First-principles data

| Formula | Symmetry | Functional | Remark | Static dielectric constant |
|---|---|---|---|---|
| Ba2O6SbTl | I4/m, tetragonal | GGA-PBEsol | doubtful | 23 |